{"compound": "diamond cubic silicon", "space_group": "No. 227", "system": "Te substitutional paired with a Te substitutional, charge 0", "method": "r2SCAN", "remark": "such values missed their lab check; one k-point can split like atoms by about 0.3 eV; the frozen core may make Si's shifts 10 to 20% too large", "initial-state Si 2p binding-energy shift from the perfect crystal (mean over 2 atoms 5.3 Å from the defect's centre) [eV]": 0.13}